Crystal	System	Method	Remark	Result
gaseous Ni(CH3CH(CH3)O)Cl	-	ωB97X-D3(BJ)	-	net dipole moment 3.28 D
gaseous TeH(NHtBu)	name: (tert-butylamido)hydridotellurium	ωB97M-V without VV10//ωB97X-D3(BJ)	-	net dipole moment 1.25 D
gaseous WH(GeH3)(CO)5	-	ωB97X-D3(BJ)	a species has a lower, rearranged form	net dipole moment 1.01 D
gaseous Sc(NH2)(NEtMe)2	name: amidobis(ethylmethylamido)scandium	ωB97M-V without VV10//ωB97X-D3(BJ)	-	net dipole moment 0.11 D
gaseous W(OH)4Br	-	ωB97X-D3(BJ)	-	net dipole moment 0.25 D
gaseous Zr(C5Me5)2H2	derived from the crystal (space group P21212, 8 formula units per primitive cell)	rev-vdW-DF2	-	permanent electric dipole moment (μ) 2.17 D; mean bond length ⟨d(Zr–C)⟩ 2.518 Å
gaseous SnH2Cl2	-	ωB97X-D3(BJ)	-	net dipole moment 2.67 D
gaseous Ru(NH2NH)Cl3	-	ωB97X-D3(BJ)	-	net dipole moment 6.36 D
gaseous Sn(NH2NH)(CH3)3	-	ωB97X-D3(BJ)	-	net dipole moment 1.36 D
gaseous Co(C12H28NP2Se2)2 (C12H28NP2Se2 has SMILES CC(C)P(=[Se])(N=P([Se-])(C(C)C)C(C)C)C(C)C)	from the crystal with space group P-1, 2 formula units per primitive cell	rev-vdW-DF2	-	permanent electric dipole moment (μ) 0.28 D; mean bond length ⟨d(Co–Se)⟩ 2.392 Å
gaseous RuH4F	-	ωB97X-D3(BJ)	-	net dipole moment 1.91 D
gaseous MoH2(EtCp)2	-	ωB97X-D3(BJ)	-	net dipole moment 0.99 D
gaseous Co(C8H15N2O)2 (C8H15N2O has SMILES CC([O-])=C(C)N=NC(C)(C)C)	derived from the crystal (space group P21212, 6 formula units per primitive cell)	rev-vdW-DF2	-	permanent electric dipole moment (μ) 0.34 D; mean bond length ⟨d(Co–O)⟩ 1.909 Å; mean bond length ⟨d(Co–N)⟩ 1.910 Å
gaseous CH3SiHClSi(CH3)2CH3	-	ωB97X-D3(BJ)	-	net dipole moment 2.40 D
gaseous Ta(N(CH3)2)4(OOH)	-	ωB97X-D3(BJ)	-	net dipole moment 2.36 D
gaseous Sc(CH3CH2O)Br2	-	ωB97X-D3(BJ)	-	net dipole moment 3.84 D